* AgAl in Pmmn, (001) face, 9.4 Å thick: TM work function 4.11 eV
* Fe2Zr2CSi2 in C2/m, (100) face, 11.9 Å thick: DFT (r2SCAN) (remark: doubtful) density of states within about 0.2 eV of the Fermi energy 0.484 states/eV per atom, spin polarization P close to the Fermi level 2.99 %, maximum local spin moment 2.390 μ_B